Computed values

[PBEsol (partly with r2SCAN force constants) + T-matrix] InN, Mo atom occupying an In lattice site, q = +3 (remark: not checked against measurements; the defect's scattering is probably a little low; a charged defect's resonance can depend on the cell's size; the change in the bonds probably reaches beyond the atoms calculated; from a small supercell, whose images affect the defect strongly; the host's gap nearly or wholly closes in this functional): lowest resonance frequency in phonon scattering from the phase shifts, including broad resonances = 5.5 THz
[HSE06] α-quartz SiO₂ in P3₂21, No. 154, C–Li complex (C_O–Liᵢ), net magnetization 1 μB (q = +2), 2 μB (q = +1), metastable geometry for q = +1 (remark: one charge is never the lowest (negative U); the pair isn't bound at some charges; one vibration describes it poorly; such values missed their lab check): electron–phonon coupling strength (Huang–Rhys factor) in charge state +2, from the geometry of charge state +1 = 55, accepting-mode phonon energy ħΩ for charge state +2, along the +2/+1 configuration coordinate = 32 meV, accepting-mode phonon energy ħΩ for charge state +1, along the +2/+1 configuration coordinate = 21 meV, spectral width of the emission at T = 0 K (h⁺ capture, initial q = +1) = 0.50 eV
[PBEsol] rock salt Al0.75Sc0.25N with Mg on 4.17% of the cation sites and Si on 4.17% of the cation sites, stress-free, one quasi-random Al32Sc12Si2Mg2N48 cell (remark: the same calculation in r2SCAN+rVV10 missed its lab check): energy relative to the wurtzite phase = 87.9 meV per formula unit
[HSE06] cubic Y₂O₃, Ge atom occupying an Y lattice site, charge 0, spin 1/2, on the Y site with 6 O at a mean 2.28 Å, about C3 symmetry, nucleus: O with 1 Ge at 1.89 Å and 3 Y at 2.35 to 2.46 Å, 1.89 Å from the atom with the most spin, mean of 3 alike (remark: this charge is never the stable one): smallest-magnitude principal value of the ¹⁷O hyperfine tensor = -38.2 MHz, principal component of A(¹⁷O) with the second-largest magnitude = -38.4 MHz, ¹⁷O A-tensor eigenvalue of largest magnitude = -79.4 MHz, core spin-polarisation contribution to A_iso(¹⁷O) = 10.5 MHz
[r2SCAN+rVV10 with HSE06 band edges] Bi₃SbTe₆ in R3̄m, No. 166, interstitial B atom, chemically ordered alloy (remark: a lower state may be missing; spin-orbit coupling matters here, and is left out; this method missed its lab check): (3+/+) level relative to the valence band maximum = 0.34 eV, (3+/+) level's depth below the conduction band minimum = 0.35 eV
[rev-vdW-DF2] subsurface P_i in Ir(100), 1.7 P atoms/nm², lowest-energy site 2.15–4.3 Å below the surface (remark: the real surface reconstructs, unlike this one; a host atom moved far off its site): maximum host-atom displacement = 1.39 Å, host strain energy E_strain = 3.60 eV
[r2SCAN-D4//ωB97X-D3(BJ)] vapor-phase oxidative addition (OA) step RhCl(CO) + SiHCl₃ → RhH(SiCl₃)Cl(CO) (remark: the same calculation in ωB97M-V missed its lab check on transition metals' reaction enthalpies): H(products) − H(reactants) at 298 K = -213.3 kJ mol⁻¹
[rev-vdW-DF2] surface reaction WO₂Cl₂_ad → WOCl₂_ad + O_ad on Si-terminated WSi₂(112) (tetragonal phase) in the presence of 18.5 coadsorbed W per nm², slab cell with a surface area of 1.24 nm² (remark: this method missed its lab check on clean surfaces' barriers; the surface itself rearranges; an adsorbed state may be short-lived; it may split as it lands; the barrier may be too high, as the path starts above the reactants' lowest state; the layer is metastable; only an estimate, as no saddle converged; further bonds break past the saddle): ETS − EIS, with the adsorbed reactant as initial state = 1.18 eV
[HISS] interstitial O near the interface of nitrided SiO2 on Si(110), 0.4 Å into the amorphous SiO2 from interface 2, bonded to 2 Si at charge 0 (remark: one site in one model; shallow levels aren't counted; the defect moves or rebonds away from this site): most stable charge state over the full Si bandgap = 0.00 e
[ωB97M-V/SMD//B3LYP-D4 with no outer waters] Cu(C₁₀H₁₃N₂O₈)(H₂O)²⁻ (aq), distorted tetrahedral, singlet, ligand bound by 1 amine N and 2 carboxyl O, protonated at amine N; ligand, in any protonation state: ethylenediaminetetraacetate: E_HOMO = -7.869 eV, E_LUMO (possibly a diffuse state) = 0.878 eV, ΔE_solv (continuum model) = -767.5 kJ mol⁻¹, dipole moment μ about the centre of mass = 16.11 D
[r²SCAN] diamond cubic Si in Fd-3m, Ga on Si's site next to Sn on Si's site, in its lowest form at each charge: relaxation volume ΔV_rel of the +1 charge state, Fermi energy at the valence band edge = 14.7 Å³, relaxation volume ΔV_rel of the +1 charge state, Fermi energy at the conduction band edge = 11.9 Å³, dΔE_f/dε for (001) in-plane biaxial strain (positive in tension), q = +1, εF = 0 at the VBM = -113 meV/%, strain sensitivity of the defect formation energy under [110] uniaxial tensile stress, signed minimum over orientations (q = +1, Fermi level at VBM) = -107 meV/%, formation energy change per unit tensile strain under [110] uniaxial stress, highest value over orientations, q = +1, EF at the valence band maximum = 1 meV/%
[HSE06 ΔSCF on r2SCAN+rVV10 geometries] hydroxylated monoclinic ZrO2(-111), with 4.5 bridging OH per nm², N atom (bonded to H and 2 C, and to Zr of the surface) of intact adsorbed HNMe2, coverage 0.75 per nm² (remark: not checked against measurements): ΔBE(N 1s) relative to N bonded to H and 2 C in gas-phase HNMe2 = -0.19 eV
[G0W0@ωB97X-D3(BJ)//ωB97X-D3(BJ)] gaseous Al(tBu)3, name: tris(tert-butyl)aluminium (remark: not checked against measurements): binding energy of occupied level 2, counted from the highest, with levels of like energy grouped = 11.0 eV, binding energy of occupied level 3, counted from the highest, with levels of like energy grouped = 11.2 eV, binding energy of occupied level 4, counted from the highest, with levels of like energy grouped = 11.6 eV, binding energy of occupied level 5, counted from the highest, with levels of like energy grouped = 13.0 eV, binding energy of occupied level 6, counted from the highest, with levels of like energy grouped = 13.3 eV, binding energy of occupied level 7, counted from the highest, with levels of like energy grouped = 13.6 eV
[PBEsol] CdTe in F4̄3m, No. 216, under isotropic tensile stress: stress under hydrostatic tension at 0.8% mean linear strain = 0.94 GPa, stress under hydrostatic tension at 2% mean linear strain = 2.13 GPa, stress under hydrostatic tension at 4% mean linear strain = 3.67 GPa, stress under hydrostatic tension at 6% mean linear strain = 4.75 GPa, stress under hydrostatic tension at 8% mean linear strain = 5.47 GPa, stress under hydrostatic tension at 10% mean linear strain = 5.93 GPa
[r2SCAN+rVV10] ZnTe, Ir atom occupying a Zn lattice site: dNN(Ir–Te) at q = +2 = 2.57 Å, distance of the Ir atom from the lattice site, charge +2 = 0.00 Å, dNN(Ir–Te) at q = -1 = 2.59 Å, distance of the Ir atom from the lattice site, charge -1 = 0.25 Å, dNN(Ir–Te) at q = -2 = 2.56 Å, distance of the Ir atom from the lattice site, charge -2 = 0.15 Å
[r2SCAN on r2SCAN+rVV10 geometries] aminated monoclinic HfO₂(001) slab with 3.8 NH₂ and 3.8 OH per nm², both in bridge sites, C atom (bonded to H and 2 C; one of 3 alike) of intact adsorbed pyridine, at a coverage of 0.95/nm² (remark: the surface is metastable, as it has a lower form): ground-state partial charge on C from Bader analysis = -0.04 e, range (max − min) of C 1s shifts over like atoms in the initial-state approximation = 0.35 eV